1. gaseous SeMe(OSiMe3), name: methyl(trimethylsiloxo)selenium: ωB97X-D3(BJ) Hirshfeld charge on Se 0.13 e, methyl ligand charge (Hirshfeld) 0.03 e, Hirshfeld charge on the trimethylsiloxo ligand -0.16 e